rhombohedral Hf3CrSe6 (R-3, #148) | r²SCAN | states at the Fermi level per eV per atom of its element (Cr 3d) 0.33 | states at the Fermi level per eV per atom of its element (Hf 5d) 0.61 | states at the Fermi level per eV per atom of its element (Se 4p) 0.084
monoclinic Mg2AsPO7 (Cm, #8) | HSE | theoretical least direct gap 6.43 eV | theoretical band gap with spin-orbit coupling 6.23 eV
tetragonal SnNi2Pu2 (P4/mbm, #127) | r²SCAN | volume 19.8 Å³/atom
Sr8RhAu2In (P2/m) | r²SCAN | states at the Fermi level 0.68 per eV per atom
orthorhombic Pd2BaP (Cmmm, #65) | r²SCAN | states at the Fermi level 0.27 per eV per atom
Y2ScCu4Ge2Si2 (Immm) | r²SCAN | mean Bader basin volume (Y) 14.4 Å³ | mean Bader basin volume (Sc) 11.9 Å³ | mean Bader basin volume (Cu) 14.2 Å³ | mean Bader basin volume (Ge) 23.5 Å³ | mean Bader basin volume (Si) 18.5 Å³
LaAu4Al4 (P42/nmc) | r²SCAN | resistivity times mean free path along worst axis 27.2 ×10⁻¹⁶ Ω m²
rhombohedral NbCuO3 (R-3c, #167) | r²SCAN | distance to the next valence band 0.01 eV
monoclinic Nb2S (C2/m, #12) | r²SCAN | states at the Fermi level per eV per atom of its element (Nb 4d) 0.72 | states at the Fermi level per eV per atom of its element (S 3p) 0.12
rhombohedral Ga3Rh2Li3 (R3m, #160) | r²SCAN | interband ε2 (0.5 eV) 138 | interband ε2 (0.75 eV) 62 | interband ε2 (1 eV) 35 | interband ε2 (1.25 eV) 20 | interband ε2 (1.5 eV) 12 | interband ε2 (2 eV) 9.6
trigonal Cu2AgRb3F9 (P-3m1, #164) | r²SCAN | net moment 0.00 μB/atom
InGeTe (R-3m) | r²SCAN+rVV10 | interband ε2 (0.5 eV) 1.1 | interband ε2 (0.75 eV) 1.0 | interband ε2 (1 eV) 1.8 | interband ε2 (1.25 eV) 2.4 | interband ε2 (1.5 eV) 2.6 | interband ε2 (2 eV) 4.4
tetragonal Sn4Ir3MgLa2 (P-4m2, #115) | r²SCAN | electrons per atom (filled shells, Sn 5s) 1.4 | band centre from the Fermi level (filled shells, Sn 5s) -7.90 eV | electrons per atom (filled shells, Sn 5p) 2.8 | band centre from the Fermi level (filled shells, Sn 5p) -3.08 eV
tetragonal CuCo2Si2 (P4/mbm, #127) | r²SCAN | colour CIELAB (L*) 74 | colour CIELAB (a*) -1 | colour CIELAB (b*) 4 | colour CIELAB (C*) 4
rhombohedral GaIn6Mg12 (R-3, #148) | r²SCAN | nearest neighbours (Mg–Ga) 2.96 Å | nearest neighbours (Mg–In) 2.97 Å
ThPuBr6 (R-3) | r²SCAN+rVV10 | mean electron mass 16.00 m_e